Q: What does one-shot HSE06 on r2SCAN+rVV10 orbitals and geometries give for a free-standing (111) film of 5 cation layers cut from monoclinic (P21/c) Hf0.5Zr0.5O2 (Hf and Zr in alternate planes, 1×2 cell, bare) (remark: not checked against measurements; the k-mesh can miss a band edge)?
A: The average ionization potential of the two surfaces is 7.88 eV, the Eea averaged over the two sides is 2.41 eV and the calculated band gap Eg (counting any surface states) is 5.46 eV.

Q: What does one-shot HSE06 on r2SCAN+rVV10 orbitals and geometries give for a polar o-phase (Pca21) ZrO2 (001) film with 3 layers of metal ions and vacuum on both sides (c-axis polarization, per 27 Å² cell: 1 extra OH⁻ on the positive side, 1 extra H⁺ on the negative side) (remark: this method missed its lab check; sensitive to the arrangement of H; the k-mesh can miss a band edge)?
A: The bulk-referenced ionization potential of the positively polarized surface is 7.63 eV and the ionization energy from the bulk VBM at the negative polar surface is 7.88 eV.

Q: What does r2SCAN+rVV10 give for a slab model of the monoclinic HfO2 (111) surface (P21/c, free-standing, 5 cation layers) (H2O coverage of 4 per 49 Å² on each side) (remark: not checked against measurements; sensitive to the arrangement of H; the k-mesh can miss a band edge)?
A: The average ionization potential of the two surfaces is 6.31 eV, the Eea averaged over the two sides is 1.60 eV and the calculated band gap Eg (counting any surface states) is 4.71 eV.